Simulation summary

Co2WMoO8 in P2, -1.2% uniaxial strain along [100]
functional: PET-OMat-S (machine-learned potential)
volume: 11.2 Å³ per atom

silver indium sulfide in No. 140
functional: HSE06@PBE
calculated smallest direct gap: 1.248 eV
measured: AgInS2 (chalcopyrite, I-42d): band gap 1.9 eV (298 K, low-temperature form)